DFT results

We ran LAK on a sheet of In4TeSe2S (remark: doubtful) and found that its CBM depth below vacuum is 4.1 eV.

We ran DFT-HSE06 on the (110) MgZn₂O₃ surface [Cmc2₁, #36] (9.7 Å slab) and found that its CBM depth below vacuum is 3.4 eV.